Calculated properties

[PBEsol] Sr2SiSe5 [Cm, No. 8]: average distance from the Sr site to its 10 nearest neighbors = 3.351 Å
[TM] stibnite Sb2S3 [Pnma], +2% uniaxial strain along [001]: calculated Eg = 1.37 eV; vs experimental value: unstrained Sb2S3 (Pnma): band gap 1.7 eV (0 K)
[HSE12s] MgGdSc2Pt2 [C2/m, No. 12]: net magnetization = 1.26 μB/atom
[HSE06] GaAl2SbP2 [Cm, No. 8] (remark: doubtful): average electron effective mass = 0.34 m₀
[r2SCAN+SOC] NbRu2Al [Fm-3m, No. 225], uniaxial [001] strain of -0.8%: calculated Eg = 0.00 eV
[PBEsol] FeAlH6 [R-3, No. 148]: atomic volume = 6.6 Å³ per atom
[PET-OMat-S+D3(BJ) (machine-learned potential)] TiSnS4 [P3m1, No. 156], ε_biax = -1% in the (0001) plane: lowest zone-center optical phonon frequency (negative if imaginary) = 22.76 cm⁻¹
[LDA] LaTi2Zn [P4/mmm, No. 123], at the lattice parameters of LaSc2Zn: mean carrier speed at the Fermi energy = 1.616 10⁵ m/s
[PBEsol] BeZn2CdSeTe3 [Pm, No. 6]: polycrystalline longitudinal sound velocity = 3.876 km s⁻¹, aggregate shear-wave velocity VS = 2.062 km s⁻¹, Debye characteristic temperature from elastic data = 230.4 K
[r²SCAN] IrGe2 [Pnnm, No. 58]: cell length a = 5.868 Å, lattice constant b = 6.038 Å, lattice constant c = 2.902 Å, ρ_calc = 10.90 g/cc, mean nearest-neighbour (NN) spacing = 2.493 Å
[r2SCAN+SOC] Ta2Nb2CN [P3m1, No. 156], ε_biax = -1% in the (11-20) plane: calculated Eg = 0.00 eV
[LDA] IrPdO4 [Cmmm, No. 65]: net magnetization = 0.00 μB/atom